Simulation summary

bare Cu(111), bis(cyclopentadienyl)nickel adsorbed, 0.88 nm² cell | r²SCAN+rVV10 | closest C···Cu contact, C of the molecule to Cu of the surface 2.69 Å | net molecular charge in the adsorbed state (Bader partitioning) 0.09 e